First-principles data

Q: What does r²SCAN+U+rVV10 shifted to the HSE06 gap give for CdCl6KTi (C2/c)?
A: The energy at which direct absorption first reaches 1 per micrometre is 2.87 eV, the calculated absorption onset relative to the band gap is 0.03 eV, the energy at which direct absorption first reaches 10 per micrometre is 4.81 eV, the α at 589 nm (direct transitions only) is 0.00 per μm and the theoretical maximum power conversion efficiency of a 0.5 μm thick solar cell from direct absorption is 1.5 %.

Q: What does r²SCAN+rVV10 give for AsBiCa2Ga (P2_1/m)?
A: The resistivity–mean free path product along the worst axis is 81.4 ×10⁻¹⁶ Ω m².

Q: What does r²SCAN give for Y2MgPd9 (P4/mmm)?
A: The atomic volume is 17 Å³ per atom.

Q: What does r²SCAN+rVV10 give for C10H8ClN3O2Zn (P-1)?
A: The shear elastic modulus is 6.4 GPa, the elastic modulus is 17.0 GPa, the Poisson's ratio ν is 0.32, the mass density is 1.95 g/cc, the bulk modulus is 14.5 GPa and the universal anisotropy is 3.6.

Task: estimate the r²SCAN result for Ni4Ta (I4/m).
Answer: formation energy -0.2 eV atom⁻¹

Task: estimate the r²SCAN+rVV10 result for CsCl-type EuTe.
Answer: average Bader charge of Eu 1.36 e and average Bader charge of Te -1.36 e

Task: estimate the r²SCAN+U shifted to the HSE06 gap result for F6MoNa2Tl (P2_1/c).
Answer: RI (λ = 589 nm, ⊥ ab plane) 1.64, n (E ∥ b, λ = 589 nm) 1.65 and RI at 589 nm (along a) 1.67

Q: What does r²SCAN+rVV10 shifted to the HSE06 gap give for KNa2Sb (Fm-3m)?
A: The long-wavelength refractive index is 2.69, the optical permittivity ε_opt is 7.23, the refractive index at 589 nm is 3.25, the energy at which direct absorption first reaches 1 per micrometre is 1.54 eV, the calculated absorption onset relative to the band gap is 0.04 eV and the energy at which direct absorption first reaches 10 per micrometre is 2.61 eV.

Q: What does r²SCAN give for Cu4NiSc (F-43m)?
A: The number of 3d electrons per scandium atom in filled states is 2.0, the scandium 3d band centre (filled states only, Fermi level at zero) is -2.35 eV, the number of 3d electrons per nickel atom in filled states is 9.0, the nickel 3d band centre (filled states only, Fermi level at zero) is -1.13 eV, the number of 3d electrons per copper atom in filled states is 9.7 and the copper 3d band centre (filled states only, Fermi level at zero) is -3.35 eV.

Q: What does r²SCAN give for Al2Sr (P4/nmm)?
A: The free-carrier plasma energy without interband screening is 2.56 eV, the minimum unscreened ħω_p over polarizations is 0.90 eV, the position of the lowest plasmon resonance is 11.71 eV, the solar energy absorption of an opaque layer is 42 %, the T_lum (film thickness 10 nm) is 16 % and the hyperbolic bandwidth is 0.34 eV.

Q: What does r²SCAN+U give for BaDyFe4O7 (P2_1)?
A: The hole eff. mass (b direction) is 17 mₑ and the m* of holes at 10° from the a-axis is 39 mₑ.

Q: What does r²SCAN give for AlCd2F8Na (Cmmm)?
A: The energy separation between the two highest valence bands is 0.12 eV.

Task: estimate the r²SCAN result for BTaTi (Cmcm).
Answer: interband imaginary permittivity ε″ at 3 eV 16 and interband imaginary permittivity ε″ at 5 eV 12

Q: What does r²SCAN+rVV10 give for ClGeI (Pnma)?
A: The principal EFG component Vzz at the Ge site is -7.20 ×10²¹ V/m², the ηQ(Ge) is 0.16, the magnitude of the Ge quadrupole coupling constant is 34.1 MHz, the Ge NQR frequency ν_NQR (highest line) is 5.68 MHz, the principal EFG component Vzz at the I site is -42.8 ×10²¹ V/m² and the ηQ(I) is 0.20.

Q: What does r²SCAN+rVV10 give for the 121Sb Mössbauer spectrum of CoPtSb6 (C2/m)?
A: The ⟨δ⟩ relative to InSb is -0.98 mm/s.

Q: What does r²SCAN give for InIr2Sn3Sr2 (Cm)?
A: The interband imaginary permittivity ε″ at 0.5 eV is 42, the interband imaginary permittivity ε″ at 0.75 eV is 28, the interband imaginary permittivity ε″ at 1 eV is 22, the interband imaginary permittivity ε″ at 1.25 eV is 19, the interband imaginary permittivity ε″ at 1.5 eV is 18 and the interband imaginary permittivity ε″ at 2 eV is 12.